{"formula": "clean InAs(001) beta2(2x4)", "case": "reaction InCl(g) → InCl* (adsorption of a growth species), 2.96 nm² cell", "xc": "RPBE//r2SCAN+rVV10", "remark": "not checked against measurements", "adsorption energy (negative values indicate binding) [eV]": -0.53}